First-principles data

Task: estimate the r2SCAN result for Y6Mg23Sn (space group Fm-3m).
Answer: field gradient Vzz (Sn) 0.00 ×10²¹ V/m²

Task: estimate the r2SCAN+rVV10 result for triclinic C₁₆H₁₄N₂O₁₀ (space group No. 2).
Answer: field gradient Vzz (N) -10.7 ×10²¹ V/m², field gradient's asymmetry (N) 0.33, quadrupole coupling size (N) 5.28 MHz and highest NQR line (N) 4.40 MHz

Task: estimate the r2SCAN result for monoclinic Ca₄RhSb (space group No. 15).
Answer: field gradient Vzz (Rh) -10.3 ×10²¹ V/m², field gradient's asymmetry (Rh) 0.67, field gradient Vzz (Sb) 7.81 ×10²¹ V/m², field gradient's asymmetry (Sb) 0.01, quadrupole coupling size (Sb) 102 MHz and highest NQR line (Sb) 30.7 MHz

Q: What does r2SCAN+U give for CrVMoO6 (space group P42nm)?
A: The field gradient Vzz (Cr) is -2.83 ×10²¹ V/m², the field gradient's asymmetry (Cr) is 0.75, the quadrupole coupling size (Cr) is 10.3 MHz, the highest NQR line (Cr) is 5.61 MHz, the field gradient Vzz (V) is 5.57 ×10²¹ V/m² and the field gradient's asymmetry (V) is 0.30.

Task: estimate the r2SCAN+rVV10 result for monoclinic NpGe₂F₈ (space group No. 12).
Answer: field gradient Vzz (Ge) -17.9 ×10²¹ V/m², field gradient's asymmetry (Ge) 0.34, quadrupole coupling size (Ge) 84.9 MHz and highest NQR line (Ge) 14.0 MHz

Task: estimate the r2SCAN result for YNi2P2 (space group I4/mmm).
Answer: field gradient Vzz (P) 6.36 ×10²¹ V/m² and field gradient's asymmetry (P) 0.00

Q: What does r2SCAN+U give for monoclinic Mn₂FeTa₆O₁₈ (space group No. 12)?
A: The field gradient Vzz (Fe) is 16.7 ×10²¹ V/m² and the field gradient's asymmetry (Fe) is 0.29.

Q: What does r2SCAN+rVV10 give for orthorhombic RaBeCl₄ (space group No. 52)?
A: The field gradient Vzz (Ra) is 9.36 ×10²¹ V/m², the field gradient's asymmetry (Ra) is 0.16, the field gradient Vzz (Be) is -0.027 ×10²¹ V/m², the field gradient's asymmetry (Be) is 0.01, the quadrupole coupling size (Be) is 0.034 MHz and the highest NQR line (Be) is 0.017 MHz.